Computed values

| Crystal | Space group | Case | Theory | Result |
|---|---|---|---|---|
| ScInB2N4 | I-42m | on the lattice of InGaB2N4 | PBEsol | lowest optical phonon frequency at Γ (imaginary shown as negative) 225.9 1/cm; orientationally averaged electronic relative permittivity εr,∞ 7.407; n_avg (long-wavelength limit, mean over directions) 2.722; Δn (ne − no) 0.284 |
| SiSe2 | P-3m1 | - | rVV10 | lowest optical phonon frequency at Γ (imaginary shown as negative) 121.3 1/cm |